DFT results

When orthorhombic In₂Al₂NAs₃ [Amm2, No. 38] is calculated with DFT (PBEsol), the lowest optical phonon at the zone centre (negative if imaginary) is 32.67 cm⁻¹.